GGA-PBEsol gives ClFH$_8$N$_2$ [F$\bar{4}$3m] (remark: doubtful: the cell and its end members may not have kept one structure) a formation energy referenced to the P$\bar{4}$3m phases of H$_4$NF and H$_4$NCl of 41.44 meV atom⁻¹.